interstitial H in non-crystalline Ga-Zn oxide of metal ratio Ga:Zn = 1:2, 156-atom supercell, sample 3 | HSE06 + transition-state theory with r²SCAN prefactors (remark: a learned potential made the glass; the activation energy is too high, to judge by measurements) | log10 D0 (cm²/s), q = +1, 100–400 °C -1.3
interstitial H in amorphous In-Ga oxide (In:Ga = 1:1), 180-atom sample no. 4 | HSE06 (relaxed in HSE06) + transition-state theory with r²SCAN prefactors (remark: a learned potential made the glass; the activation energy is too high, to judge by measurements) | log10 D0 (cm²/s), q = +1, 100–400 °C -1.5